First-principles data

transition-state theory on rev-vdW-DF2//r2SCAN+rVV10 predicts that the reaction [C4H9S]* + CoCp(CO)2 → C5H5* + [C4H9S]Co(CO)2 (CoCp(CO)2 = dicarbonyl(cyclopentadienyl)cobalt) at a full inhibitor layer of butanethiol (bound by BuSH → C4H9S* + ½ H2; 5.7 per nm²) on Ru(0001) (clean surface) (1.57 nm² supercell, gas pressure 10 Pa) (remark: not checked against measurements; a higher saddle may lie on the way; an inhibitor lifts off the surface, over an unknown barrier; from a constrained structure, not a true saddle; includes a rearrangement of the surface; other bonds change too; the products lie above the transition state; the top may be a constrained point on the way into the layer; with estimated vibrations) has a log10 of the rate constant of the reaction from the adsorbed state in s⁻¹ (250 °C) of -13.5.

optB88-vdW//r2SCAN+rVV10 gives the reaction C4H9S* → C4H8 + S* + H* at a full inhibitor layer of butanethiol (bound by BuSH + NH2* → C4H9S* + NH3; 3.8 per nm²) on aminated m-HfO2(001) (3.8 μ-NH2 and 3.8 μ-OH per nm²) (cell footprint 1.06 nm²) (remark: r2SCAN+rVV10 missed its lab check on layers' densities and losses; other bonds change too; the slab has a lower form) a reaction energy (to the adsorbed products) of 1.68 eV, a reaction energy (to the separated products) of 2.30 eV and a desorption energy of the gaseous product of 0.62 eV.

ωB97M-V//r2SCAN+rVV10 predicts that bis(ethylcyclopentadienyl)ruthenium adsorbed on a full inhibitor layer of (dimethylamino)dimethyl(3,3,3-trifluoropropyl)silane (bound by SiMe2(C2H4CF3)(NMe2) + H* → SiC5H10F3* + C2H7N; 2.1 per nm²), less one molecule per cell, on a-SiO2 (4.1 OH/nm²) (cell footprint 1.45 nm²) (remark: not checked against measurements; one patch of a glass that a learned potential made; the slab has a lower form) has a molecular adsorption energy (negative if bound) of -1.28 eV.

transition-state theory on r2SCAN+rVV10 predicts that the reaction [C6H6N]* + MoCl5 → Cl* + [C6H6N]MoCl4* at a full inhibitor layer of aniline (bound by aniline → C6H6N* + ½ H2; 3.7 per nm²) on Cu(110) (clean surface) (1.08 nm² supercell, gas pressure 10 Pa) (remark: not checked against measurements; a lower path may exist; an unconfirmed saddle; each molecule is taken to wait as the bound ion; the adsorbed precursor is ionized, so this holds only at about one per cell; the product can fall back, so it assumes a further step that takes 1 s; with estimated vibrations) has a log10 of the net rate per site in s⁻¹, ignoring competing reactions (250 °C) of -0.5, a log10 of the net rate per site in s⁻¹, ignoring competing reactions (400 °C) of -2.8 and a log10 of the net rate per site in s⁻¹, ignoring competing reactions (550 °C) of -4.9.

transition-state theory on optB88-vdW//r2SCAN+rVV10 gives Si2Cl6 adsorbed on a full inhibitor layer of aniline (bound by aniline → C6H6N* + ½ H2; 2.7 per nm²), less one molecule per cell, on W(110) (clean surface) (1.48 nm² supercell, gas pressure 10 Pa) (remark: not checked against measurements; with estimated vibrations) a log10 of the equilibrium fractional coverage by the intact molecule, ignoring reactions (400 °C) of -7.1.

RPBE//r2SCAN+rVV10 gives bis(dimethylamino)dimethylsilane adsorbed on bare cubic TaN(100), distorted (1.54 nm² cell) (remark: not checked against measurements; a structure isn't fully relaxed; its electronic state is in doubt; the ideal slab's distortion is peculiar to this cell) a molecular adsorption energy (negative if bound) of 0.36 eV.

rev-vdW-DF2//r2SCAN+rVV10 gives the reaction MoF6 → MoF5* + F* on NH/TiN(111) (1 ML, adsorbed at the next-layer N sites) (cell footprint 0.93 nm²) (remark: not checked against measurements) a reaction energy (from the separated reactants to the adsorbed products, with the surface annealed) of -0.87 eV.

r2SCAN+rVV10 predicts that bis(ethylbenzene)molybdenum adsorbed on amorphous Si3N4 with 4.3 F and 4.3 NH per nm² (1.16 nm² cell) (remark: crowded by its periodic images; one patch of a glass that a learned potential made; the slab has a lower form) has a shortest distance from the molecule's H to the surface's F of 2.20 Å and a net Bader charge of the adsorbed molecule of 0.04 e.

transition-state theory on rev-vdW-DF2//r2SCAN+rVV10 predicts that the reaction Ge-H* + HfCl4 → Ge-Cl* + HfHCl3 on Ge(100)-(2×1):H with one H per dimer atom (1.28 nm² supercell, gas pressure 10 Pa) (remark: not checked against measurements) has a Arrhenius activation energy of desorption of the gaseous product (250 °C) of 0.56 eV and a log10 of the rate constant of desorption of the gaseous product in s⁻¹ (250 °C) of 12.0.